Computed values

| crystal | space group | system | functional | result |
|---|---|---|---|---|
| SrFe<sub>2</sub>P<sub>2</sub> | I4/mmm | - | GGA-PBE | density of states within about 0.2 eV of the Fermi level 0.487 states/eV per atom |
| TeMoO6 | P4mm | - | GGA-PBEsol | mean electronic relative permittivity 5.775; long-wavelength refractive index (mean over directions) 2.403 |
| Nb<sub>3</sub>W<sub>2</sub>Mo<sub>2</sub> | Fmm2 | biaxially strained by +2.25% in the (001) plane | LDA | density of states within about 0.2 eV of the Fermi level 0.658 states/eV per atom |
| ordered In<sub>0.5</sub>Al<sub>0.5</sub>N | P3m1 | - | MACE-MPA-0 (machine-learned potential) | volume 13.2 Å³/atom |
| SnPt<sub>3</sub>S<sub>2</sub>Se<sub>6</sub> | - | nanosheet, uniaxial Δa/a<sub>0</sub> = -0.8%, with a the shortest lattice vector | GGA-PBE | transverse strain in the plane 0.188 % |
| BiInSb<sub>2</sub>Te<sub>6</sub> | - | nanosheet, biaxially strained in plane by -1.2% | PBE+D3(BJ) | calculated band gap 0.27 eV |
| titanium monosilicide | Cmmm | under uniaxial strain of +0.5% in the [001] direction | LDA | volume 13.8 Å³/atom |
| Li<sub>2</sub>PdCd | Fm-3m | - | r²SCAN | volume 15.0 Å³/atom |